formula  space group  theory  remark  result
CaNiO3  I4/mcm, No. 140  CHGNet 0.3.0 (machine-learned potential)  -  lowest optical-branch frequency at the BZ center (negative for an imaginary mode) -133.9 1/cm
V4Mo5  I4/mmm  PET-OMat-S (machine-learned potential)  -  lowest optical-branch frequency at the BZ center (negative for an imaginary mode) 137.8 1/cm
Ni2Sn2Sb  P21/m, No. 11  PET-OMat-S (machine-learned potential)  -  lowest optical-branch frequency at the BZ center (negative for an imaginary mode) 55.51 1/cm
Ga3SeS2  Cm, No. 8  PET-OMAD-S+D3(BJ) (machine-learned potential)  -  lowest optical-branch frequency at the BZ center (negative for an imaginary mode) 54.90 1/cm
Sn2Si3C4Ge  Imm2, No. 44  GGA-PBEsol  -  lowest optical-branch frequency at the BZ center (negative for an imaginary mode) 43.25 1/cm
CuSnBiTe3  P21/m, No. 11  GGA-PBEsol  -  lowest optical-branch frequency at the BZ center (negative for an imaginary mode) 21.86 1/cm
NbPtAu  Cmcm  SevenNet-l3i5 (machine-learned potential)  -  lowest optical-branch frequency at the BZ center (negative for an imaginary mode) 48.72 1/cm
VGaO3  P63/mmc  SevenNet-0 (machine-learned potential)  -  lowest optical-branch frequency at the BZ center (negative for an imaginary mode) 76.04 1/cm
TaRuCo  P63/mmc, No. 194  r²SCAN  -  lowest optical-branch frequency at the BZ center (negative for an imaginary mode) 93.11 1/cm
Au3SnBi3  R-3, No. 148  MACE-MPA-0 (machine-learned potential)  -  lowest optical-branch frequency at the BZ center (negative for an imaginary mode) 10.42 1/cm
AlVO4 (aluminum orthovanadate)  C2/m, No. 12  GGA-PBEsol  -  lowest optical-branch frequency at the BZ center (negative for an imaginary mode) 128.6 1/cm; mean clamped-ion dielectric constant 5.219; isotropically averaged refractive index n(λ → ∞) 2.285
RhAg8  I4/mmm, No. 139  PET-OMAD-S (machine-learned potential)  -  lowest optical-branch frequency at the BZ center (negative for an imaginary mode) 101.1 1/cm
TiRh2Sn  I4/mmm, No. 139  GGA-PBEsol  -  lowest optical-branch frequency at the BZ center (negative for an imaginary mode) 126.0 1/cm
Ca4Mg  I4/m  PET-OMat-S (machine-learned potential)  -  lowest optical-branch frequency at the BZ center (negative for an imaginary mode) 60.29 1/cm
Nb6Mo5Pt  Immm, No. 71  PET-OMat-S (machine-learned potential)  -  lowest optical-branch frequency at the BZ center (negative for an imaginary mode) 105.9 1/cm
Co2Ni3Cu2  I4mm  EAM (force field)  -  lowest optical-branch frequency at the BZ center (negative for an imaginary mode) 85.23 1/cm
In3Ga2AsSb4  Cm, No. 8  GGA-PBEsol  -  lowest optical-branch frequency at the BZ center (negative for an imaginary mode) 37.25 1/cm
YScInN3  Pmmn, No. 59  GGA-PBEsol  -  lowest optical-branch frequency at the BZ center (negative for an imaginary mode) 85.39 1/cm
AgCuAl2Se4  I-42m, No. 121  GGA-PBEsol  -  lowest optical-branch frequency at the BZ center (negative for an imaginary mode) 51.14 1/cm
Sc5SiSe4  I4/m, No. 87  PET-OMAD-S (machine-learned potential)  -  lowest optical-branch frequency at the BZ center (negative for an imaginary mode) 92.74 1/cm
TiWO5  Cm, No. 8  PET-OMat-S (machine-learned potential)  -  lowest optical-branch frequency at the BZ center (negative for an imaginary mode) 81.78 1/cm
SrSnS2F  P4/nmm, No. 129  GGA-PBEsol  -  lowest optical-branch frequency at the BZ center (negative for an imaginary mode) 39.32 1/cm
Be4CdTe5  I-4m2  PET-OMAD-S+D3(BJ) (machine-learned potential)  -  lowest optical-branch frequency at the BZ center (negative for an imaginary mode) 41.13 1/cm
Ca2ZnGa6  C2/m  GGA-PBEsol  -  lowest optical-branch frequency at the BZ center (negative for an imaginary mode) 64.80 1/cm
Ta3MoSi2  Fmm2, No. 42  GGA-PBEsol  -  lowest optical-branch frequency at the BZ center (negative for an imaginary mode) 116.0 1/cm
InPO4 (indium(III) phosphate)  I-4, No. 82  MACE-MPA-0 (machine-learned potential)  -  lowest optical-branch frequency at the BZ center (negative for an imaginary mode) 102.2 1/cm
MnNiCu2  I4/mmm, No. 139  MACE-MPA-0 (machine-learned potential)  -  lowest optical-branch frequency at the BZ center (negative for an imaginary mode) 163.7 1/cm
Ni2AgCu5  Pmm2, No. 25  GGA-PBEsol  -  lowest optical-branch frequency at the BZ center (negative for an imaginary mode) 64.69 1/cm
MoCoSi  F-43m  GGA-PBEsol  -  lowest optical-branch frequency at the BZ center (negative for an imaginary mode) 275.8 1/cm
Co2AgSn4  R-3m  PET-OMat-S (machine-learned potential)  -  lowest optical-branch frequency at the BZ center (negative for an imaginary mode) 65.27 1/cm
Mn3Fe5  R-3m  GGA-PBEsol  not the ground state; doubtful  lowest optical-branch frequency at the BZ center (negative for an imaginary mode) 80.59 1/cm
Mg8Ga  I4/mmm, No. 139  GGA-PBEsol  -  lowest optical-branch frequency at the BZ center (negative for an imaginary mode) 98.85 1/cm